At the r2SCAN level, an O vacancy holding one H (charge +1) in In-Ga-O in the amorphous phase (In:Ga at. ratio 1:5) (remark: not checked against measurements; a learned potential made the glass; with the core hole its sign may differ; some sites aren't minima in HSE06; some sites include a lasting rearrangement of the glass) shows a 1σ scatter of initial-state O 1s core-level binding-energy shifts over 24 sites, each averaged over the O within 4 Å of the defect, with respect to the same atoms in the defect-free structure of 0.12 eV.